We ran PBEsol on rescaled r²SCAN geometries on a pair of nitrogen interstitials in cubic AlRu (Pm-3m) (CsCl prototype, 108-site supercell, pair distance 2.43 Å, 1 common host neighbour, both N coordinated by 2 Al and 2 Ru) (remark: not checked against measurements) and found that its binding energy (positive if they attract) is -0.680 eV.